Computed values

initially bare amorphous HfO2, then modified (added HBr: 0.8 per nm²), recoil ejection of Br from the surface, kick along the outward normal to the Br atom, which has 1 Br-Hf bond to the surface and is outermost, 1.19 nm² cell at 0 K by PBEsol on r2SCAN geometries (remark: not checked against measurements; a learned potential made the glass) => frozen-atom removal energy (to take neutral Br far away with every atom frozen) 5.06 eV
(2×1) Ge(100) dimer surface with OH–dimer–H units, OH consistently on the same side of the row, recoil ejection of H from the surface, H recoil perpendicular to and away from the surface, outermost site, 1 H–O surface bond, cell area 1.28 nm², 0 K by PBEsol on r2SCAN geometries (remark: the same calculation in r2SCAN missed its lab check on differences between elements' cohesive energies) => frozen-atom removal energy (to take neutral H far away with every atom frozen) 4.72 eV